Within DFT-r2SCAN, Gd3AlS6 (Cmc21) (remark: the magnetic order is undecided) is found to have a maximum local magnetic moment of 6.97 μ_B, a net magnetization of 0.00 T and an energy gain of the FM state over the most stable alternative spin configuration of -1 meV per magnetic atom.
LiGdHg30Se8S24 (Cm) was studied in r2SCAN+rVV10 (remark: the magnetic order is undecided), where its maximum local magnetic moment equals 6.97 μ_B, its net magnetization equals 0.05 T and its energy gain of the FM state over the most stable alternative spin configuration equals 0.0 meV per magnetic atom.
Within r2SCAN+rVV10, Ba7Ga2Bi (Cmc21, orthorhombic) (remark: the magnetic order is undecided) is found to have a maximum local magnetic moment of 0.21 μ_B, a net magnetization of 0.00 T, a magnitude of the spin polarization at the Fermi level of 0.00 % and an energy gain of the FM state over the most stable alternative spin configuration of 0.0 meV per magnetic atom.
Cu3Ta4O12 (C2/m) was studied in r2SCAN+U, where its maximum local magnetic moment equals 0.33 μ_B, its net magnetization equals 0.00 T and its energy gain of the FM state over the most stable alternative spin configuration equals -2 meV per magnetic atom.
Within r2SCANh, Na2BiCu4O8 (Ibam, orthorhombic) is found to have a maximum local magnetic moment of 0.42 μ_B and a net magnetization of 0.06 T.
Within r2SCAN+U, K2MnBAsO6 (P21, monoclinic) is found to have a maximum local magnetic moment of 4.08 μ_B, a net magnetization of 0.00 T and an energy gain of the FM state over the most stable alternative spin configuration of -3 meV per magnetic atom.
ReIrAl3 (P4/mmm, tetragonal) was studied in DFT-r2SCAN (remark: the magnetic order is undecided), where its maximum local magnetic moment equals 0.47 μ_B, its net magnetization equals 0.07 T, its magnitude of the spin polarization at the Fermi level equals 43 % and its energy gain of the FM state over the most stable alternative spin configuration equals 0.0 meV per magnetic atom.
LiMgAl4V6O16 (R-3m, rhombohedral) was studied in DFT-r2SCAN (remark: the magnetic order is undecided), where its maximum local magnetic moment equals 1.61 μ_B, its net magnetization equals 0.00 T, its magnitude of the spin polarization at the Fermi level equals 0.00 % and its energy gain of the FM state over the most stable alternative spin configuration equals -99 meV per magnetic atom.